Simulation summary

Crystal & Space group & Theory & Result \\
\hline
CeLiCsBr6 & No. 163 & HSE06 & computed energy gap 2.68 eV \\
Ra3Cm2MoO9 & No. 164 & r²SCAN & in-plane (ab) hole effective mass 5.9 m_e; effective mass of holes in the c direction 5.6 m_e \\
CuSbTe2 & No. 62 & r2SCAN+rVV10 & Te 5s orbital occupancy per atom 1.8; tellurium 5s band centre (filled states only, valence band top at zero) -11.65 eV; Te 5p orbital occupancy per atom 4.4; tellurium 5p band centre (filled states only, valence band top at zero) -3.21 eV \\
SnGaKS4 & No. 2 & r2SCAN+rVV10 & tin 5s band centre (filled states only, valence band top at zero) -7.77 eV; Sn 5p orbital occupancy per atom 1.9; S 3p orbital occupancy per atom 4.7; sulfur 3p band centre (filled states only, valence band top at zero) -1.76 eV \\
BiGa3 & No. 221 & r²SCAN & 4s-projected local density of states at the Fermi level per eV per gallium atom 0.15; 4p-projected local density of states at the Fermi level per eV per gallium atom 0.22; 6s-projected local density of states at the Fermi level per eV per bismuth atom 0.033; 6p-projected local density of states at the Fermi level per eV per bismuth atom 0.57 \\
Ga4ZnAg3La2 & No. 115 & r²SCAN & wavelength of the reflectance dip 400 nm; dip reflectance 43 % \\
ULi5S5 & No. 12 & r²SCAN & ΔEf -1.54 eV/atom \\
Fe2Fr2Cl7 & No. 8 & r2SCAN+U+rVV10 shifted to the HSE06 gap & long-wavelength refractive index 1.72; ε∞ 2.94; n(589 nm) 1.99; Δn(λ → ∞) 0.067; 589 nm birefringence 0.677; lowest photon energy with direct absorption coefficient α_dir ≥ 1 μm⁻¹ 2.18 eV \\